Simulation summary

substitutional W on an Ga site with added H near the amorphous Al2O3/amorphous InGaZnO4 interface (2.4 Å into the amorphous InGaZnO4 from interface 1) was studied in HSE06 (remark: one site in one model; includes a wider rearrangement of the stack; not checked against measurements), where its binding energy (positive if bound) relative to interstitial H 4.7 Å into the amorphous InGaZnO4 (Fermi level at the VBM of amorphous InGaZnO4) equals -0.27 eV, its binding energy (positive if bound) relative to interstitial H 4.7 Å into the amorphous InGaZnO4 (Fermi level at mid-gap of amorphous InGaZnO4) equals -0.27 eV and its binding energy (positive if bound) relative to interstitial H 4.7 Å into the amorphous InGaZnO4 (Fermi level at the CBM of amorphous InGaZnO4) equals -0.27 eV.